Simulation summary

HISS gives an O vacancy with added 2 H near the interface of amorphous HfO2 on amorphous SiO2 (model 2) (1.0 Å into the amorphous HfO2 from interface 1) (remark: one site in one model; not checked against measurements) a total detachment energy of 2 H to free atoms at unchanged charge state +1 of 4.05 eV, a total detachment energy of 2 H to free atoms at unchanged charge state 0 of 6.20 eV and a binding energy against dissociation into 2 free H atoms (positive = bound), at EF = EC of amorphous HfO2 of 6.20 eV.